Formula, Case, Method, Remark, Result
"free-standing ZrO2 slab (parent phase: polar orthorhombic Pca21, orientation: (101), cation layers: 5)", "polar axis c, bare", r2SCAN+rVV10, not checked against measurements; includes the effect of the field from its faces' net charge; it may have no barrier to the lower form; only metastable, "surface excess energy per unit area relative to the parent crystal, averaged over both sides 2.017 J m⁻²; relative energy with the bulk monoclinic (P21/c) phase set to zero 968.6 meV per cation; E − E_min (E_min: lowest energy found for this film) 26 meV per cation"
"free-standing Hf0.5Zr0.5O2 slab (parent phase: polar orthorhombic Pca21, orientation: (101), cation layers: 8)", "polar axis c, Hf and Zr in alternate planes, with 1 HF taken up on each face per 37 Å² cell", HSE06 on r2SCAN+rVV10 geometries, not checked against measurements; includes the effect of the field from its faces' net charge; it may have no barrier to the lower form; only metastable, "slab energy in excess of the bulk crystal and free HF at 0 K, divided by the total area of both surfaces 0.575 J m⁻²; ΔE vs. bulk m-phase (P21/c) and free HF at 0 K 231.7 meV per cation"
"free-standing HfO2 slab (parent phase: polar orthorhombic Pca21, orientation: (111), cation layers: 10)", "polar axis c, bare", PBEsol on r2SCAN+rVV10 geometries, not checked against measurements; includes the effect of the field from its faces' net charge, "surface excess energy per unit area relative to the parent crystal, averaged over both sides 1.605 J m⁻²; relative energy with the bulk monoclinic (P21/c) phase set to zero 285.0 meV per cation"